Computed values

| compound | space group | functional | rigidity modulus [GPa] | E [GPa] |
|---|---|---|---|---|
| CuPO3 | P212121, no. 19 | r²SCAN | 9 | 22 |
| FePd | P4/mmm, no. 123 | r²SCAN | 50 | 136 |
| MgV2O5 | Cmcm | r2SCAN+U | 42 | 111 |
| ordered Hg0.25Cd0.75Se2 | R-3, no. 148 | r2SCAN+rVV10 | 19 | 50 |
| Zn4In2As3I5 | Pmm2, no. 25 | r²SCAN | 15 | 39 |
| Li2Mn3Co3NiGe3 | Imm2, no. 44 | r²SCAN | 75 | 189 |
| ordered In0.75Al0.25N | Cm, no. 8 | r2SCAN+rVV10 | 67 | 176 |
| MoO2 | P63/mmc, no. 194 | r2SCAN+rVV10 | 62 | 156 |
| CeV4O12 | Pbcn, no. 60 | r²SCAN | 19 | 44 |
| Si31C33 | P-43m, no. 215 | r²SCAN | 206 | 475 |
| Ag2TiO3 | P63cm, no. 185 | r2SCAN+U | 33 | 87 |
| Li2PtIn | P63/mmc, no. 194 | r²SCAN | 17 | 46 |